Computed values

At the LAK on r2SCAN geometries level, an In atom (bonded to 5 O; to 6 O without the defect; 3.93 Å from the defect) at an O vacancy (charge +2; the missing O was bonded to 4 In and 1 Zn; nearest metals In at 2.3 Å, In at 2.3 Å, Zn at 2.4 Å, In at 2.4 Å and In at 2.5 Å) in a-In-Zn-O (cation ratio In:Zn = 2:1) (remark: such values missed their lab check, which had only other elements; a learned potential made the glass) shows an indium-115 quadrupolar coupling C_Q of -152 MHz. According to LAK on r2SCAN geometries, an In atom (bonded to 6 O at 2.12 to 2.57 Å) in amorphous In-Ga oxide (In:Ga = 2:1) (defect-free, quenched sample 4) (remark: such values missed their lab check, which had only other elements; a learned potential made the glass) has an indium-115 quadrupolar coupling C_Q of 186 MHz. At the LAK on r2SCAN geometries level, an In atom (with a share of the trapped electrons; neighbours O at 2.15, 2.21, 2.28 and 2.58 Å; nearest metal In at 2.79 Å; 4.69 Å from the defect) at interstitial H (charge -1; as a hydroxyl; nearest metals Ga at 2.4 Å, In at 2.8 Å, In at 3.0 Å, In at 3.2 Å and Ga at 3.2 Å) in amorphous indium gallium zinc oxide with an atomic ratio of In:Ga:Zn = 3:2:1 (remark: such values missed their lab check, which had only other elements; a learned potential made the glass; it may ionize in a larger cell; metals trap two of the electrons, and in HSE06 such forms are almost never as stable as charge +1; includes a lasting rearrangement of the glass) shows an indium-115 quadrupolar coupling C_Q of -184 MHz and an EFG asymmetry parameter η of 0.80. At the r2SCAN with semicore states level, an In atom (bonded to 6 O at 2.14 to 2.26 Å) in a-In-Zn-O (cation ratio In:Zn = 5:1) (defect-free, quenched sample 7) (remark: such values missed their lab check, which had only other elements; a learned potential made the glass) shows an indium-115 quadrupolar coupling C_Q of 112 MHz. According to DFT-r2SCAN, an In atom (bonded to 5 O and 1 H; to 6 O without the defect; 2.40 Å from the defect) at interstitial H (charge -1; as H on metal; nearest metals In at 2.1 Å, In at 2.2 Å, In at 2.4 Å, In at 2.5 Å and In at 3.2 Å) in amorphous In2O3 (remark: such values missed their lab check, which had only other elements; a learned potential made the glass; usually not the lowest form at this charge; includes a lasting rearrangement of the glass) has an indium-115 quadrupolar coupling C_Q of 144 MHz and an EFG asymmetry parameter η of 0.42. According to LAK on r2SCAN geometries, an In atom (bonded to 5 O; 3.67 Å from the defect) at interstitial H (charge +1; as a hydroxyl; nearest metals Zn at 2.5 Å, Zn at 2.5 Å, Ga at 2.5 Å, In at 2.7 Å and In at 3.2 Å) in amorphous indium gallium zinc oxide with an atomic ratio of In:Ga:Zn = 2:1:2 (remark: such values missed their lab check, which had only other elements; a learned potential made the glass) has an indium-115 quadrupolar coupling C_Q of 142 MHz. According to LAK on r2SCAN geometries, an In atom (with a share of the trapped electrons; neighbours O at 2.21, 2.23, 2.29 and 2.42 Å; nearest metal In at 3.22 Å; 1.77 Å from the defect) at an O vacancy (charge 0; the missing O was bonded to 4 In; nearest metals In at 1.8 Å, In at 2.1 Å, In at 2.4 Å, In at 2.6 Å and In at 3.8 Å) in amorphous indium gallium zinc oxide with an atomic ratio of In:Ga:Zn = 3:1:1 (remark: such values missed their lab check, which had only other elements; a learned potential made the glass) has an indium-115 quadrupolar coupling C_Q of 234 MHz and an EFG asymmetry parameter η of 0.17. According to LAK on r2SCAN geometries, an In atom (with a share of the trapped electrons; neighbours O at 2.15, 2.20, 2.28 and 2.33 Å; nearest metal Ga at 2.78 Å; 1.67 Å from the defect) at an O vacancy (charge 0; the missing O was bonded to 2 In and 1 Ga; nearest metals In at 1.7 Å, Ga at 1.8 Å, In at 2.6 Å, Zn at 3.7 Å and Ga at 3.8 Å) in amorphous indium gallium zinc oxide with an atomic ratio of In:Ga:Zn = 10:1:1 (remark: such values missed their lab check, which had only other elements; a learned potential made the glass) has an indium-115 quadrupolar coupling C_Q of -254 MHz and an EFG asymmetry parameter η of 0.40. According to r2SCAN with semicore states, an In atom (bonded to 5 O at 2.05 to 2.30 Å) in a-In-Ga-O (cation ratio In:Ga = 3:1) (defect-free, quenched sample 5) (remark: such values missed their lab check, which had only other elements; a learned potential made the glass; the sign means little, as η is near 1) has an indium-115 quadrupolar coupling C_Q of -333 MHz. According to r2SCAN with semicore states, an In atom (bonded to 5 O at 2.05 to 2.20 Å) in amorphous indium gallium zinc oxide with an atomic ratio of In:Ga:Zn = 2:1:3 (defect-free, quenched sample 5) (remark: such values missed their lab check, which had only other elements; a learned potential made the glass) has an indium-115 quadrupolar coupling C_Q of 191 MHz. According to HSE06 on r2SCAN geometries, an In atom (bonded to 6 O; 2.68 Å from the defect) at interstitial H (charge +1; as a hydroxyl; nearest metals In at 2.5 Å, In at 2.6 Å, In at 2.7 Å, Ga at 2.7 Å and Zn at 3.0 Å) in amorphous In-Ga-Zn oxide (In:Ga:Zn = 5:1:6) (remark: such values missed their lab check, which had only other elements; a learned potential made the glass; the sign means little, as η is near 1) has an indium-115 quadrupolar coupling C_Q of -145 MHz.